First-principles data

hexagonal barium copper bismuth arsenide (Ba₂Cu₂BiAs) (P6̄m2, #187), superlattice, 1/1 stacking by r2SCAN -> cell volume per atom 28.1 Å³/atom
Ac2H2ClFI2 (R3m), 1 + 1 superlattice by PET-MAD-S 1.6+D3(BJ) (machine-learned potential) -> cell volume per atom 24.8 Å³/atom